Formula & Symmetry & Case & Method & Result \\
\hline
CaGa4O7 & C2/c & +1% uniaxial strain along [010] & GFN1-xTB (tight binding) & strain energy 0.453 meV per atom; uniaxial stress σ (positive in tension) 1.094 GPa \\
Cu4I3Cl & P-43m & -1.5% biaxial strain in the (001) plane, other dimensions held & PET-OMAD-S+D3(BJ) (machine-learned potential) & strain energy 4.178 meV per atom; mean in-plane stress σ_∥ (positive = tensile) -1.968 GPa \\
Nb6MnMg & Pm-3 & -2.4% uniaxial strain along [111] & DFT (r2SCAN) & strain energy 2.041 meV per atom; uniaxial stress σ (positive in tension) -1.519 GPa \\
ZnAl2O4 spinel & Fd-3m & +0.5% uniaxial strain along [110] & DFT (r2SCAN) & strain energy 0.199 meV per atom; uniaxial stress σ (positive in tension) 1.519 GPa \\
galena (PbS) & Fm-3m & -0.5% biaxial strain in the (110) plane & DFT (r2SCAN) & strain energy 0.480 meV per atom; mean in-plane stress σ_∥ (positive = tensile) -0.549 GPa \\
Ca2ZnNSb & P21/m & (100) biaxial strain, ε = -0.5% & DFT (r2SCAN) & strain energy 0.432 meV per atom; mean in-plane stress σ_∥ (positive = tensile) -0.562 GPa \\
SnPbSeTe & P4/nmm & +0.75% biaxial strain in the (001) plane & r²SCAN+rVV10 & strain energy 1.384 meV per atom; mean in-plane stress σ_∥ (positive = tensile) 0.985 GPa \\
NaCl3 & R-3m & under uniaxial strain of -0.5% in the [1-100] direction & DFT (PBEsol) & strain energy -0.056 meV per atom; uniaxial stress σ (positive in tension) -0.015 GPa \\